Computed values

## a-In-Zn-O (cation ratio In:Zn = 1:2), O atom (bonded to 2 In and 2 Zn; to 1 In and 3 Zn without the defect; 2.72 Å from the defect) at an O vacancy with one H 3.9 Å away (charge -1; as H on metal; the missing O was bonded to 1 In and 3 Zn; the metals nearest to the vacant site are In at 1.7 Å, Zn at 1.8 Å, In at 2.4 Å, In at 2.5 Å and Zn at 3.2 Å)
HSE06 on r²SCAN geometries results
remark: such values missed their lab check; a learned potential made the glass; it may ionize in a larger cell; metals trap two of the electrons, and in HSE06 such forms are almost never as stable as charge +1; includes a lasting rearrangement of the glass; the sign means little, as η is near 1
nuclear quadrupole coupling constant C_Q of ¹⁷O: 2.23 MHz

## amorphous Nb2O5 with one added Ni atom, q = +2 e, Fermi level in mid-gap, arithmetic mean over the global-minimum sites of the cells
HSE06 on r²SCAN geometries results
remark: not checked against measurements; a learned potential made the glass
incorporation energy relative to an isolated Ni atom: -5.92 eV

## clean Nb(110), ordered monolayer of the carboxylic acid C19H38O2 (R-COOH → RCOO* + ½ H2, R = octadecyl), areal density 5.21 nm⁻², 2-molecule supercell
BEEF-vdW on rev-vdW-DF2 geometries results
remark: not checked against measurements
bare-surface work function Φ0: 4.68 eV

## reaction Ru(PhEt)(chd)* + O* → Ru(cyclo[C(CH2CH2)CHCHCHCHCH])(chd)* + OH* on Ru(10-15) precovered with 5.9 O per nm², 1.69 nm² cell, PhEt: ethylbenzene, chd: 1,3-cyclohexadiene
r²SCAN+rVV10//rev-vdW-DF2 results
remark: the same calculation in rev-vdW-DF2 missed its lab check on clean surfaces' barriers; a bond is so stretched that an adsorbate may be little more than its pieces; the layer rearranges into a higher form than its reference, and a lower one may exist; the barrier may be far too high, as the path may not begin at the reactant's lowest pose; the search may have missed a lower arrangement of the layer
ETS − EIS, with the reactants adsorbed separately as the initial state: 2.33 eV

## the reaction HfNF2* → HfNF* + F* on Hf/N-terminated HfN(100)
rev-vdW-DF2 results
remark: this method missed its lab check
activation energy from the adsorbed reactant: 1.21 eV

## Ru2Al3 [I4/mmm, No. 139], Al vacancy migration, diffusion of the material's own atoms
r²SCAN results
remark: not checked against measurements; an upper bound; activation energies built on it missed their lab check
in-plane migration barrier, (001) plane: 0.90 eV
upper-bound activation energy for migration in three dimensions: 3.51 eV

## a-AlF3, ligand transfer F* + Zn(C2H5)2 → C2H5* + ZnF(C2H5), which hands C2H5 to a top Al atom (originally bonded to 5 F), 1.39 nm² slab cell
r²SCAN+rVV10 results
remark: this method missed its lab check on barriers; a lower path may exist; one site of one small amorphous model; the barrier may be largely the molecule's release from another site; the saddle may be that of another motion
intrinsic activation energy (relative to the adsorbed reactant): 1.07 eV
energy of the TS referenced to the separated reactants: 0.03 eV
ETS − E_products(ads): 0.05 eV

## reaction SiHC(CH3)(NCH3)2* → Me-amd* + SiH* on Co(0001), Me-amd: N,N'-dimethylacetamidinate
optB88-vdW//rev-vdW-DF2 results
remark: the same calculation in rev-vdW-DF2 missed its lab check; the saddle has no imaginary mode on a rigid slab
activation energy from the adsorbed reactant: 0.09 eV

## RhF6* → RhF5* + F* on Rh(111) precovered with 6.0 NH/nm², slab cell with a surface area of 1.01 nm²
RPBE//rev-vdW-DF2 results
remark: the layer rearranges into a higher form than its reference, and a lower one may exist; any barrier to entering the layer is left out
ETS − E(gas-phase reactant): -2.53 eV

## clean (10-10) surface of β-Si3N4, surface Si atom (bonded to 3 N, and to O of the adsorbate; 0.3 Å above the adsorbate-free surface's top heavy atom; one of 2 alike) beside reacted acetylacetone (enol) (split into C5H7O2 (on Si) and H (on N)), adsorption density 0.76 nm⁻²
HSE06 ΔSCF on r²SCAN+rVV10 geometries results
remark: its lab check passed, but had no case like this; other products may be lower
Si 2p3/2 core-level binding energy (CLBE, from the surface's pre-adsorption vacuum level, aligned to one measured peak): 108.21 eV
Si 2p3/2 BE shift from the substrate signal: 0.78 eV

## GeSe (amorphous), reaction Ge-Ge + HF → Ge-F + H-Ge of one molecule with one Ge-Ge bond, one bond, 2.62 Å, low-TS site, attacked Ge: 2 Se, 2 Ge, leaving Ge: 1 Se, 2 Ge, at 81° and 101° to the bond
transition-state theory on r²SCAN+rVV10 results
remark: not checked against measurements; a learned potential made the glass; other bonds change too; no tunnelling or back reaction
log10(A/s⁻¹) at 900 °C (ZPE term included in A): 13.5

## wurtzite AlN [P63mc, No. 186], Au_i defect, 1×10²⁰ cm⁻³ of defects in the +1 charge state, neglecting phonon-carrier scattering
PBEsol (partly with r²SCAN force constants) + T-matrix and Boltzmann transport results
remark: the same calculation in r2SCAN missed its lab check on dopants that give free carriers; the defect's scattering is probably a little low; rough, as an atom is too loosely held to be harmonic
lattice thermal conductivity perpendicular to the c axis at 300 K: 71.6 W/m·K
phonon thermal conductivity parallel to the c-axis at T = 300 K: 82.1 W/m·K

## zinc blende SiGe [F-43m, No. 216], Sb_Si–O_i, an ordered alloy, charge -1, Cs symmetry, local vibrational mode: the 3rd highest of 8, mostly of atoms other than the defect's O
PBEsol at r²SCAN's lattice results
harmonic vibrational frequency (64-site supercell, single k-point): 436 cm⁻¹

## Be/Sn co-doped rocksalt GaN with 4.17% Be and 4.17% Sn on the cation sites, zero stress, one Ga44Be2Sn2N48 special quasirandom structure (SQS)
HSE06 on r²SCAN+rVV10 geometries results
remark: not checked against measurements
valence band offset relative to the wurtzite phase (anion-aligned): 0.06 eV
CBO with respect to the wurtzite phase (anion-aligned, positive if higher than in wurtzite): -1.02 eV

## ligand-exchange equilibrium [TaF(OH)5]⁻ + HF ⇌ [TaOF2(OH)2(H2O)]⁻ + H2O in water
ωB97M-V/SMD//B3LYP-D4 with 12 explicit outer waters plus a DLPNO-CCSD(T) correction found without them results
remark: not checked against measurements, and ωB97M-V/SMD's mean absolute error on binding constants is 2.5 log units
log_10 K (25 °C): 12.4

## α-Al2O3 [R-3c], C on Al's site next to La on Al's site, in its lowest form at each charge
HSE06 results
remark: the supercell may bias an open shell's anisotropy; not checked against measurements
algebraically smallest eigenvalue of Pij, the elastic dipole tensor, in the +2 charge state with EF at the valence-band edge (positive if the crystal expands): 17.6 eV
elastic dipole tensor, middle principal component, q = +2, EF at VBM, positive if the defect expands the lattice: 28.8 eV
largest principal value of the elastic dipole tensor in charge state +2 with the Fermi level at the VBM (positive for lattice expansion): 45.6 eV